[PBE] potassium tin phosphide KSn3P3 (Pnma, No. 62), under uniaxial strain of -1.2% in the [010] direction: longest center-to-vertex distance in the K coordination polyhedron = 3.448 angstrom, mean lateral strain ε_lat = 0.517 %